Calculated properties

one Co adatom on the Ag(111) surface biaxially compressed by 1.5% / r²SCAN+rVV10 / shortest adatom–Ag bond length at the saddle point of the hop with the lowest activation energy: 2.51 Å / height above the topmost atom of the clean surface at the saddle point of the lowest-barrier hop: 1.89 Å / Bader charge at the saddle point for the most favorable hop: 0.22 e / size of the adatom's Hirshfeld spin moment at the activated state of the easiest hop: 2.16 μ_B